Formula & System & Functional & Remark & Result \\
\hline
a-SiO2 (4.1 OH/nm²) & reaction O-H* + Mo(C6H6)2 → O-Mo(C6H6)(C6H6·H)* at a full inhibitor layer of (dimethylamino)trimethylsilane (bound by SiMe3(NMe2) + H* → SiC3H9* + C2H7N; 2.8 per nm²), slab cell with a surface area of 1.45 nm² & rev-vdW-DF2//r²SCAN+rVV10 & not checked against measurements; a spectator ligand has slipped on or left its metal; a structure isn't fully relaxed; one patch of a glass that a learned potential made; the slab has a lower form & transition-state energy (relative to the separated reactants) 2.95 eV; shift of the transition-state energy by the inhibitor (inhibited less uninhibited surface, each at its best site) 2.94 eV; reaction energy (from the separated reactants to the adsorbed products) 1.79 eV \\
a-Al2O3 (7.2 OH/nm²) & reaction O-H* + Mo(PhEt)2 → O-Mo(PhEt)(PhEt·H)* (Mo(PhEt)2 = bis(ethylbenzene)molybdenum) at a full inhibitor layer of butylphosphonic acid (bound by BuPO3H2 + OH* → PC4H10O3* + H2O; 5.4 per nm²), slab cell with a surface area of 1.11 nm² & HSE06-D3(BJ)//r²SCAN+rVV10 & not checked against measurements; a surface atom is drawn up, over an unknown barrier; from a constrained structure, not a true saddle; one patch of a glass that a learned potential made; the reference layer relaxed to a lower form; the slab has a lower form & transition-state energy (relative to the separated reactants) 15.50 eV; shift of the transition-state energy by the inhibitor (inhibited less uninhibited surface, each at its best site) 15.14 eV \\
a-HfO2 (6.7 OH/nm²) & reaction Hf(NMe2)4 → HfC8H24N4(H)* (in which the surface's O-H bond parts, with what it took from the surface in brackets; Hf(NMe2)4 = tetrakis(dimethylamido)hafnium) at a full inhibitor layer of pivalic acid (bound by tBuCOOH + OH* → C5H9O2* + H2O; 3.3 per nm²), slab cell with a surface area of 1.19 nm² & HSE06-D3(BJ)//r²SCAN+rVV10 & not checked against measurements; an unconfirmed saddle; one patch of a glass that a learned potential made & transition-state energy (relative to the separated reactants) 1.24 eV; activation barrier (from the adsorbed state) 1.90 eV; shift of the transition-state energy by the inhibitor (inhibited less uninhibited surface, each at its best site) 3.72 eV \\
amorphous Si3N4 with 4.3 NH2 and 4.3 NH per 100 Å² of surface & reaction [CHO2]* + MoO2Cl2 → Cl* + [CHO2]MoO2Cl at a full inhibitor layer of HCOOH (bound by HCOOH + NH2* → CHO2* + NH3; 4.3 per nm²), slab cell with a surface area of 1.16 nm² & rev-vdW-DF2//r²SCAN+rVV10 & not checked against measurements; from a constrained structure, not a true saddle; its edge-sharing tetrahedra may be unusually reactive; one patch of a glass that a learned potential made; the slab has a lower form & transition-state energy (relative to the separated reactants) -0.29 eV; activation barrier (from the adsorbed state) 0.45 eV \\